Simulation summary

We ran TASK on r2SCAN geometries on SnO2 (P42/mnm) doped on the Sn site at an atomic ratio Ta/(Ta+Sn) of 6.25% (1.7×10²¹ cm⁻³) (neutral dopants in a periodic supercell, undoped r2SCAN lattice parameters, without SOC) (remark: not checked against measurements; dopant states pin the Fermi level, so the carrier count is an estimate) and found that its host-core-aligned shift of the valence band maximum (VBM) with doping is -0.063 eV, its retained spectral weight at the valence band maximum (VBM) is 99 %, its Ta-projected weight of the valence-band edge is 0.0 %, its doping-induced conduction band edge shift (aligned at the host cores) is 0.099 eV, its spectral weight retained by the conduction band edge is 95 % and its Ta character of the CBM is 1.9 %. When Si (Fd-3m) substitutionally doped with 1.5×10²¹ cm⁻³ Ge (3.12 at.%) (neutral dopants in a periodic supercell, undoped r2SCAN lattice parameters, without SOC) is calculated with HSE06 on r2SCAN geometries (remark: not checked against measurements), the host-core-aligned shift of the valence band maximum (VBM) with doping is 0.019 eV, the retained spectral weight at the valence band maximum (VBM) is 99 %, the Ge-projected weight of the valence-band edge is 5.0 %, the doping-induced conduction band edge shift (aligned at the host cores) is 0.006 eV, the spectral weight retained by the conduction band edge is 99 % and the Ge character of the CBM is 4.0 %. We ran LAK on r2SCAN geometries on In-site-doped InP (F-43m) with 3.1×10²⁰ Mg atoms per cm³ (1.56% of that sublattice) (periodic dopant array, charge state q = 0, cell fixed to the undoped r2SCAN+rVV10 lattice, no SOC) (remark: not checked against measurements) and found that its host-core-aligned shift of the valence band maximum (VBM) with doping is 0.024 eV, its retained spectral weight at the valence band maximum (VBM) is 98 %, its Mg-projected weight of the valence-band edge is 0.2 %, its doping-induced conduction band edge shift (aligned at the host cores) is 0.038 eV, its spectral weight retained by the conduction band edge is 99 % and its Mg character of the CBM is 0.1 %. We ran r2SCAN on 4H-SiC (P63mc) with As on 2.08% of the C sites (1.0×10²¹ cm⁻³) (periodic array of neutral dopants, site beside 4 Si (hexagonal), at the undoped r2SCAN lattice, site symmetry 3m, no spin-orbit coupling) (remark: not checked against measurements; another form is close in energy, and other methods may prefer it) and found that its host-core-aligned shift of the valence band maximum (VBM) with doping is 0.023 eV, its retained spectral weight at the valence band maximum (VBM) is 96 %, its As-projected weight of the valence-band edge is 4.2 %, its doping-induced conduction band edge shift (aligned at the host cores) is -0.089 eV, its spectral weight retained by the conduction band edge is 99 % and its As character of the CBM is 1.8 %.